| Crystal | Space group | Case | Functional | Work function [eV] |
|---|---|---|---|---|
| ScZrRuCo | F4̄3m | (110)-oriented surface, film 4.5 angstroms in thickness | r2SCAN+rVV10 | 3.92 |